formula, space group, functional, result
AlSiSbN4, R3, HSE06 hybrid DFT, crystallographic density Dx 3.329 g cm⁻³; average nearest-neighbor distance 1.738 Å; unit cell dimension a 5.229 Å; length of lattice vector c 14.71 Å; avg. NN distance at the Al site (3 neighbors) 1.781 Å
KHfCl3, P63/mmc, r2SCAN meta-GGA, crystallographic density Dx 4.175 g cm⁻³; average nearest-neighbor distance 2.770 Å; unit cell dimension a 7.449 Å; length of lattice vector c 5.362 Å; avg. NN distance at the Hf site (8 neighbors) 2.634 Å
Hf2Ta3Al6, Cmmm, r2SCAN meta-GGA, crystallographic density Dx 9.371 g cm⁻³; average nearest-neighbor distance 2.669 Å; unit cell dimension a 4.339 Å; unit cell dimension b 28.79 Å; length of lattice vector c 3.012 Å; avg. NN distance at the Hf site (13 neighbors) 2.972 Å
ScRuNiGe2, I-4m2, DFT (PBEsol), crystallographic density Dx 7.481 g cm⁻³; average nearest-neighbor distance 2.496 Å; unit cell dimension a 3.894 Å; length of lattice vector c 10.24 Å; avg. NN distance at the Ru site (4 neighbors) 2.367 Å